Calculated properties

According to r2SCAN+U, tetragonal Li2Mn2(SO4)3 (space group I-4) has a magnetic moment per atom of 0.00 μB per atom. At the PBE level, LaAuAs (space group P-3m1) shows a formation energy from the elements of -0.98 eV/atom. According to HSE06, monoclinic Rb2HfS3 (space group C2/m) has a calculated smallest direct band-gap energy Eg,dir of 3.01 eV. According to r2SCAN, hexagonal ScTiC2 (space group P63/mmc) has a formation energy from the elements of -0.73 eV/atom. According to r2SCAN+U, tetragonal CoFe2O2F4 (space group P42/mnm) has a maximum on-site magnetic moment of 3.92 μ_B, a magnetization of 0.00 T and an E(lowest non-FM order) − E(FM) of -91 meV per magnetic atom. At the a learned potential, on a structure that the potential relaxed and DFT didn't level, LaNH2Te (space group Pnma) shows a mean atomic volume of the structure optimised with a machine-learned potential and not with DFT of 18.68 Å^3/atom, a MLIP formation energy (MLIP-relaxed structure, no DFT relaxation) of -1.015 eV/atom and an energy relative to competing phases from a machine-learning potential, on a geometry optimized with the potential but not with DFT of 1 meV atom⁻¹. According to PBE, hexagonal RbSe (space group P-62m) has an atomic volume of 40.6 Å^3/atom. At the r2SCAN+U level, Ca4Mn4ScO11 (space group P1) shows a formation energy from the elements of -2.74 eV/atom.